Simulation summary

formula & space group & method & result \\
\hline
Pb3CGe2 & I-4m2 & DFT (r2SCAN) & ρ 7.924 g/cm3; average nearest-neighbor distance 2.563 Å; length of lattice vector a 4.225 Å; unit-cell edge length c 18.29 Å; mean first-shell distance at the Pb site 2.563 Å \\
LiCdTeI & #160 & DFT (r2SCAN) & ρ 4.486 g/cm3; average nearest-neighbor distance 2.783 Å; length of lattice vector a 4.616 Å; unit-cell edge length c 22.50 Å; Cd-site bond length averaged over the 4 nearest neighbours 2.844 Å \\